Calculated properties

Crystal, Case, Theory, Remark, Result
"amorphous SiO2 with a methylated surface, used as a model of SiOCH, having 2.8 Si-CH3 and 1.4 OH per square nanometer", "reaction [C3H8Si]H* + RuO4 → [C3H8Si]ORuO2(OH)* at a full inhibitor layer of (dimethylamino)trimethylsilane (bound by SiMe3(NMe2) + H* → SiC3H9* + C2H7N; 0.7 per nm²), 1.45 nm² cell", HSE06-D3(BJ)//r²SCAN+rVV10, not checked against measurements; an unconfirmed saddle; one patch of a glass that a learned potential made; the slab may have a lower form, apparent barrier (transition state vs. separated reactants) 0.67 eV; surface reaction barrier starting from the adsorbed state 1.36 eV
clean Ru(0001) surface, "reaction [C2H3O2]* + HfCp2Cl2 → Cl* + [C2H3O2]Hf(C5H5)2Cl* (HfCp2Cl2 = dichlorobis(cyclopentadienyl)hafnium) at a full inhibitor layer of acetic acid (bound by AcOH → C2H3O2* + ½ H2; 7.6 per nm²), less one molecule per cell,, 1.57 nm² cell", rev-vdW-DF2//r²SCAN+rVV10, "not checked against measurements; from a constrained structure, not a true saddle", apparent barrier (transition state vs. separated reactants) 1.73 eV; surface reaction barrier starting from the adsorbed state 2.13 eV
a-Si3N4 with 4.3 NH2/nm² and 4.3 NH/nm², "reaction N-H* + MoCl5 → N-MoCl4* + HCl at a full inhibitor layer of butanoic acid (bound by nPrCOOH + NH2* → C4H7O2* + NH3; 4.3 per nm²), 1.16 nm² cell", rev-vdW-DF2//r²SCAN+rVV10, "not checked against measurements; from a constrained structure, not a true saddle; its edge-sharing tetrahedra may be unusually reactive; one patch of a glass that a learned potential made; the slab has a lower form", "apparent barrier (transition state vs. separated reactants) 1.31 eV; transition-state energy difference between the inhibited and uninhibited surfaces (inhibited − uninhibited, each at its best site) 2.15 eV"
amorphous Al2O3 with 7.2 OH per nm², "reaction [CH3O3S]* + MoCl5 → Cl* + [CH3O3S]MoCl4 at a full inhibitor layer of methanesulfonic acid (bound by MeSO3H + OH* → CH3SO3* + H2O; 3.6 per nm²), less one molecule per cell,, 1.11 nm² cell", optB88-vdW//r²SCAN+rVV10, "not checked against measurements; from a constrained structure, not a true saddle; one patch of a glass that a learned potential made; the slab has a lower form", apparent barrier (transition state vs. separated reactants) -0.29 eV; surface reaction barrier starting from the adsorbed state 0.92 eV
clean W(110) surface, "reaction MoOF4 → MoF4* + O* at a full inhibitor layer of bis(dimethylamino)dimethylsilane (bound by SiMe2(NMe2)2 → SiC4H12N* + C2H6N*; 1.3 per nm²), 1.48 nm² cell", optB88-vdW//r²SCAN+rVV10, "not checked against measurements; from a constrained structure, not a true saddle; the top may be a constrained point on the way into the layer", "apparent barrier (transition state vs. separated reactants) -1.26 eV; transition-state energy difference between the inhibited and uninhibited surfaces (inhibited − uninhibited, each at its best site) 2.37 eV"